First-principles data

compound & system & functional & remark & result \\
\hline
(0001) surface of ruthenium with a quarter monolayer of oxygen in a (2×2) array of hcp hollows, following uptake of 4.0 chlorine atoms per square nanometer & reaction HCl(g) → Cl(surface) + 1/2 H2(g), A = 1.01 nm² per surface cell & r2SCAN+rVV10 & this method missed its lab check; a rebuilt layer, which a real surface needn't reach & mean reaction energy (from zero up to this coverage) -1.41 eV \\
GaN(10-10) slab with 9.1 HCl per nm² adsorbed on its originally bare surface & reaction HCl(g) → HCl(surface, split or whole), A = 0.99 nm² per surface cell & rev-vdW-DF2//r2SCAN+rVV10 & not checked against measurements; a rebuilt layer, which a real surface needn't reach & mean reaction energy (from zero up to this coverage) -2.03 eV; mean reaction energy (from 6.1 per nm² up to this coverage) -0.56 eV \\
initially clean monoclinic HfO2(-111) with 5.3 O per nm² each replaced by 2 Cl & reaction O(surface) + 2 HCl(g) → 2 Cl(surface) + H2O(g), A = 1.31 nm² per surface cell & HSE06//r2SCAN+rVV10 & not checked against measurements; a rebuilt layer, which a real surface needn't reach & mean reaction energy (from zero up to this coverage) -0.86 eV; mean reaction energy (from 3.1 per nm² up to this coverage) -0.08 eV \\
wurtzite ZnO(10-10) slab with 17.9 hydrogen atoms adsorbed per square nanometer of its initially bare face & reaction H(g) → H(surface), A = 1.34 nm² per surface cell & HSE06//r2SCAN+rVV10 & not checked against measurements; a rebuilt layer, which a real surface needn't reach & mean reaction energy (from zero up to this coverage) -2.45 eV \\
AlN(0001) with 75% of the surface Al atoms terminated by NH2 and 25% by NH3, after replacement of 9.0 NH2/nm² with Cl & reaction NH2(surface) + 1/2 Cl2(g) → Cl(surface) + 1/2 N2(g) + H2(g), A = 1.00 nm² per surface cell & rev-vdW-DF2//r2SCAN+rVV10 & not checked against measurements; the polar slab has an unscreened field & mean reaction energy (from zero up to this coverage) -0.69 eV \\
rearranged form of bare β-Si3N4(0001), after replacing 2 N by 3 O at 2.7 places per nm² & reaction 2 N(surface) + 3/2 O2(g) → 3 O(surface) + N2(g), A = 1.50 nm² per surface cell & RPBE//r2SCAN+rVV10 & not checked against measurements; a rebuilt layer, which a real surface needn't reach; its edge-sharing tetrahedra may be unusually reactive & mean reaction energy (from zero up to this coverage) -10.21 eV \\
Si(111):Cl (one Cl atop each top-layer Si atom) at an added Cl coverage of 3.5 per nm² & reaction 1/2 Cl2(g) → Cl(surface), A = 1.15 nm² per surface cell & RPA@PBEsol//r2SCAN+rVV10 & r2SCAN+rVV10 missed its lab check on metals; a rebuilt layer, which a real surface needn't reach & mean reaction energy (from zero up to this coverage) -0.66 eV \\
initially clean Cu(100) after adsorption of 11.8 Br atoms per nm² & reaction HBr(g) → Br(surface) + 1/2 H2(g), A = 1.01 nm² per surface cell & rev-vdW-DF2//r2SCAN+rVV10 & r2SCAN+rVV10 missed its lab check; a rebuilt layer, which a real surface needn't reach & mean reaction energy (from zero up to this coverage) -0.91 eV \\
initially clean Al(110) after adsorption of 4.4 N atoms per nm² & reaction NH3(g) → N(surface) + 3/2 H2(g), A = 0.90 nm² per surface cell & r2SCAN+rVV10 & this method missed its lab check; a rebuilt layer, which a real surface needn't reach & mean reaction energy (from zero up to this coverage) -0.75 eV \\
initially clean anatase TiO2(101) after adsorption of 7.8 HBr/nm² & reaction HBr(g) → HBr(surface, split or whole), A = 1.16 nm² per surface cell & r2SCAN+rVV10 & not checked against measurements; a rebuilt layer, which a real surface needn't reach & mean reaction energy (from zero up to this coverage) -0.99 eV; mean reaction energy (from 5.2 per nm² up to this coverage) -0.29 eV \\
initially bare InP(110), after adsorbing 0.7 HBr per nm² & reaction HBr(g) → HBr(surface, split or whole), 1.47 nm² cell & HSE06//r2SCAN+rVV10 & r2SCAN+rVV10 missed its lab check on metals & mean reaction energy (from zero up to this coverage) -1.50 eV \\
rearranged form of amorphous InGaZnO4 with OH, after replacing 5.2 OH per nm² by F & reaction OH(surface) + 1/2 F2(g) → F(surface) + 1/2 O2(g) + 1/2 H2(g), 1.16 nm² cell & rev-vdW-DF2//r2SCAN+rVV10 & not checked against measurements; one patch of a glass that a learned potential made & mean reaction energy (from zero up to this coverage) -0.44 eV \\
rearranged bare (010) surface of β-Ga2O3 after fluorine replaces 0.7 oxygen atoms per square nanometer in a ratio of 2 F to one O & reaction O(surface) + F2(g) → 2 F(surface) + 1/2 O2(g), A = 1.37 nm² per surface cell & r2SCAN+rVV10 & not checked against measurements; a rebuilt layer, which a real surface needn't reach & mean reaction energy (from zero up to this coverage) -5.65 eV \\
MgO(100) slab with 5.7 HF per nm² adsorbed on its originally bare surface & reaction HF(g) → HF(surface, split or whole), A = 1.41 nm² per surface cell & rev-vdW-DF2//r2SCAN+rVV10 & not checked against measurements; a rebuilt layer, which a real surface needn't reach & mean reaction energy (from zero up to this coverage) -1.75 eV; mean reaction energy (from 2.8 per nm² up to this coverage) -2.09 eV \\
initially bare Mo(110), after adsorbing 7.2 Cl per nm² & reaction Cl(g) → Cl(surface), 0.84 nm² cell & r2SCAN+rVV10 & this method missed its lab check & mean reaction energy (from zero up to this coverage) -4.45 eV \\
initially bare Si0.5Ge0.5(100), with buckled dimers (p(2×2)), after adsorbing 3.3 HF per nm² & reaction HF(g) → HF(surface, split or whole), A = 1.23 nm² per surface cell & HSE06//r2SCAN+rVV10 & r2SCAN+rVV10 missed its lab check on metals; one random arrangement of the alloy & mean reaction energy (from zero up to this coverage) -2.54 eV; mean reaction energy (from 1.6 per nm² up to this coverage) -2.59 eV \\
initially bare GaAs(110), after adsorbing 8.9 Cl per nm² & reaction HCl(g) → Cl(surface) + 1/2 H2(g), 1.35 nm² cell & RPBE//r2SCAN+rVV10 & r2SCAN+rVV10 missed its lab check on metals; a rebuilt layer, which a real surface needn't reach & mean reaction energy (from zero up to this coverage) -0.52 eV \\
clean NiAl(110) surface after uptake of 8.7 Cl atoms/nm² & reaction 1/2 Cl2(g) → Cl(surface), A = 0.92 nm² per surface cell & r2SCAN+rVV10 & this method missed its lab check & mean reaction energy (from zero up to this coverage) -2.22 eV; mean reaction energy (from 4.3 per nm² up to this coverage) -2.29 eV \\
rearranged variant of OH/a-Al2O3 after 3.6 Br-for-OH substitutions per nm² & reaction OH(surface) + HBr(g) → Br(surface) + H2O(g), A = 1.11 nm² per surface cell & rev-vdW-DF2//r2SCAN+rVV10 & not checked against measurements; a rebuilt layer, which a real surface needn't reach; one patch of a glass that a learned potential made & mean reaction energy (from zero up to this coverage) -0.08 eV; mean reaction energy (from 1.8 per nm² up to this coverage) -0.10 eV \\
bare buckled-dimer Ge(100), p(2×2) cell, following chlorine adsorption to 12.5 × 10¹⁴ cm⁻² & reaction Cl(g) → Cl(surface), A = 1.28 nm² per surface cell & r2SCAN+rVV10 & this method missed its lab check on metals; a rebuilt layer, which a real surface needn't reach & mean reaction energy (from zero up to this coverage) -3.11 eV \\
single-layer MoS2 with 0.7 adsorbed O atoms per nm² & reaction H2O(g) → O(surface) + H2(g), A = 1.40 nm² per surface cell & RPBE//r2SCAN+rVV10 & not checked against measurements & mean reaction energy (from zero up to this coverage) 2.10 eV \\
rearranged form of amorphous SiO2 with F, after adsorbing 2.8 HF per nm² & reaction HF(g) → HF(surface, split or whole), 1.45 nm² cell & RPA@PBEsol//r2SCAN+rVV10 & not checked against measurements; a rebuilt layer, which a real surface needn't reach; one patch of a glass that a learned potential made & mean reaction energy (from zero up to this coverage) -0.66 eV \\
initially clean Pt(111) after adsorption of 7.5 O atoms per nm² & reaction H2O(g) → O(surface) + H2(g), A = 0.80 nm² per surface cell & r2SCAN+rVV10 & this method missed its lab check; a rebuilt layer, which a real surface needn't reach; r2SCAN+rVV10's magnetism here may be an artefact & mean reaction energy (from zero up to this coverage) 1.39 eV \\
surface obtained from the bare (111) face of bixbyite-structured In2O3 by exchanging 0.6 O per nm² for 2 Cl apiece & reaction O(surface) + 2 HCl(g) → 2 Cl(surface) + H2O(g), A = 1.78 nm² per surface cell & RPA@PBEsol//r2SCAN+rVV10 & not checked against measurements & mean reaction energy (from zero up to this coverage) -2.91 eV \\
HF-modified α-MoO3(010) (5.4 molecules/nm² adsorbed on the bare surface) & reaction HF(g) → HF(surface, split or whole), A = 1.29 nm² per surface cell & RPA@PBEsol//r2SCAN+rVV10 & not checked against measurements; a rebuilt layer, which a real surface needn't reach; the slab may be too thin & mean reaction energy (from zero up to this coverage) -0.21 eV \\
initially clean Ni(110) after adsorption of 11.8 H atoms per nm² & reaction H(g) → H(surface), A = 0.68 nm² per surface cell & r2SCAN+rVV10 & this method missed its lab check; its electronic state is in doubt & mean reaction energy (from zero up to this coverage) -2.85 eV \\
initially clean Ag(111) after adsorption of 6.9 I atoms per nm² & reaction I(g) → I(surface), A = 0.86 nm² per surface cell & r2SCAN+rVV10 & this method missed its lab check; a rebuilt layer, which a real surface needn't reach & mean reaction energy (from zero up to this coverage) -2.45 eV \\
initially bare bixbyite Y2O3(111) surface at an adsorbed HCl coverage of 9.3 nm⁻² & reaction HCl(g) → HCl(surface, split or whole), A = 1.94 nm² per surface cell & HSE06//r2SCAN+rVV10 & not checked against measurements; a rebuilt layer, which a real surface needn't reach & mean reaction energy (from zero up to this coverage) -1.51 eV; mean reaction energy (from 6.2 per nm² up to this coverage) -0.78 eV \\
hydroxylated rutile SnO2(110), with 4.7 terminal OH and 4.7 bridging OH per nm², after replacing 2.3 OH per nm² by Cl & reaction OH(surface) + HCl(g) → Cl(surface) + H2O(g), A = 1.29 nm² per surface cell & r2SCAN+rVV10 & not checked against measurements; sensitive to the slab's thickness & mean reaction energy (from zero up to this coverage) -0.35 eV; mean reaction energy (from 0.8 per nm² up to this coverage) -0.33 eV \\
hydroxylated (0001) face of hexagonal-phase La2O3 in a rearranged configuration with OH, after exchanging 0.8 OH per square nanometer for bromine & reaction OH(surface) + HBr(g) → Br(surface) + H2O(g), A = 1.20 nm² per surface cell & HSE06//r2SCAN+rVV10 & not checked against measurements & mean reaction energy (from zero up to this coverage) -1.58 eV \\